Simulation summary

formula; symmetry; theory; E_form [eV/atom]
orthorhombic La5As4S; Immm, #71; r2SCAN+rVV10; -1.99
orthorhombic ZnInSnSe4; Imma, #74; r2SCAN+rVV10; -0.57
trigonal TiRhZn; P-3m1, #164; r²SCAN; -0.64
Mg3Pt2Ge2; Pbcm; r²SCAN; -0.65